DFT results

| compound | space group | functional | remark | formation energy [eV atom⁻¹] |
|---|---|---|---|---|
| Cs2Pb2O3 (cesium lead oxide) | I2_13 | DFT-r2SCAN | - | -1.4 |
| TiSnS2Te2 | C2 | PET-OMat-S (machine-learned potential) | - | -0.5 |
| SrMgO2 (strontium magnesium oxide) | P4/nmm | DFT (LDA) | - | -3.1 |
| Sr2Ca2SiGeO8 | C2 | r2SCAN+D3(BJ) | - | -3.1 |
| Cs3RbN6Br2 | P4 | r2SCAN+D3(BJ) | doubtful: it includes the strain energy of another functional's geometry | -0.9 |
| BaAgSbSe3 | P21/m | SevenNet-l3i5 (machine-learned potential) | - | -0.8 |
| Cu2GaBSe4 | I-4 | DFT (LDA) | - | -0.3 |
| ordered In0.4Al0.6P | I-4m2 | DFT-PBEsol | - | -0.4 |
| MgHgSi2As3P | P1 | DFT (LDA) | doubtful: it includes the strain energy of another functional's geometry | -0.2 |
| Sc3YAl2N6 (scandium yttrium aluminum nitride) | P-3m1 | PET-OMAD-S (machine-learned potential) | - | -1.7 |
| Cs3NbSe3Te | R3m | vdW-DF3-opt2 | - | -1.1 |
| intermetallic NbRh2Pt | P4/mmm | DFT-r2SCAN | - | -0.7 |
| VTi3C4 (vanadium titanium carbide) | I4/mmm | rev-vdW-DF2 | doubtful: it includes the strain energy of another functional's geometry | -0.9 |
| ordered Ba0.25Sr0.75O | Cmmm | MACE-MPA-0 (machine-learned potential) | - | -2.8 |
| Ti3TaZn2 | P-3m1 | rev-vdW-DF2 | doubtful: it includes the strain energy of another functional's geometry | -0.1 |
| VPt2Al | Fm-3m | RPA@PBEsol | doubtful: it includes the strain energy of another functional's geometry | -0.7 |
| ZnAl2Se2S2 | P2 | DFT-r2SCAN | - | -1.1 |
| CaSnBr4 | C2/m | rVV10 | - | -1.7 |
| Hg3MgZn3Se7 (mercury magnesium zinc selenide) | P1 | SOGGA | doubtful: it includes the strain energy of another functional's geometry | -0.5 |
| TiSi5C6 | P3m1 | DFT-HSE06 | - | -0.3 |
| TiMo2Si2C5 | P3m1 | r2SCAN+SOC | - | 0.0 |
| Zr2NiSi2 (zirconium nickel silicide) | P4/mbm | PET-OMat-S (machine-learned potential) | - | -0.8 |
| MoTlOCl4 | C2 | r2SCAN+rVV10 | - | -1.4 |
| CsNa2Sb (cesium sodium antimonide) | Fm-3m | SCAN | - | -0.5 |